(112̄0)-oriented ordered ZnSe₀.₈Te₀.₂ surface (#160), 6.0 Å film by PET-OMat-S (machine-learned potential) => surface energy σ 0.29 J m-2
(110)-oriented B2 NiMn surface, 10.1 Å film by MEAM (force field) => surface energy σ 1.18 J m-2
BeNi (Pm-3m), (110) surface, 7.3 Å film by vdW-DF-cx (remark: doubtful: it includes the strain energy of another functional's geometry) => surface energy σ 3.04 J m-2
(101̄0)-oriented Sc₂InAl₃N₆ surface (#157), 9.8 Å film by PBEsol => surface energy σ 1.51 J m-2
(100)-oriented InAl₂P₃ surface (#36), 6.0 Å film by rev-vdW-DF2 (remark: doubtful: it includes the strain energy of another functional's geometry) => surface energy σ 1.00 J m-2
(0001)-oriented Pd₃Zn surface (#194), 6.8 Å film by PBEsol (remark: doubtful: it includes the strain energy of another functional's geometry) => surface energy σ 1.55 J m-2
(001)-oriented Cu₂Ni₃Sn₂ surface (#12), 14.5 Å film by MACE-MPA-0 (machine-learned potential) => surface energy σ 1.01 J m-2
(010)-oriented α-ScHO₂ surface, 8.1 Å film by MACE-MPA-0+D3(BJ) (machine-learned potential) => surface energy σ 1.72 J m-2